| Crystal | Space group | Theory | Remark | Volume [Å³ per atom] |
|---|---|---|---|---|
| intermetallic Cu<sub>2</sub>PdCo<sub>4</sub>Pt | P4/mmm, No. 123 | MACE-MPA-0 (machine-learned potential) | - | 12.4 |
| Pb4SSeTe2 | C2/m | PET-MAD-S 1.6 (machine-learned potential) | - | 31.5 |
| calcium copper arsenide (CaCu<sub>2</sub>As<sub>2</sub>) | P4/nmm, No. 129 | r²SCAN | - | 17.6 |
| intermetallic Ta<sub>2</sub>RuCoNi<sub>4</sub> | Cmmm, No. 65 | SevenNet-l3i5 (machine-learned potential) | - | 12.9 |
| TaPt2SeS4Te | Cm | r2SCAN+D3(BJ) | - | 20.9 |
| Sr2GeO4 | I4/mmm | AM05 | - | 13.1 |
| intermetallic Mg<sub>3</sub>IrCu<sub>2</sub> | P-3m1, No. 164 | r²SCAN | - | 15.0 |
| AlGaPSb | Pm, No. 6 | vdW-DF2 | - | 26.9 |
| InGa<sub>4</sub>PN<sub>3</sub>Sb | Cm, No. 8 | r²SCAN | - | 16.6 |
| Cu2GeTeSe2 | Cmc21 | MACE-MPA-0 (machine-learned potential) | - | 24.0 |
| intermetallic Ir<sub>2</sub>Ni<sub>3</sub>Pt<sub>9</sub>Ag<sub>2</sub> | I4/mmm, No. 139 | r²SCAN | doubtful | 14.6 |
| intermetallic SrMgHfPt<sub>2</sub> | I-4m2, No. 119 | PET-OMAD-S (machine-learned potential) | - | 21.9 |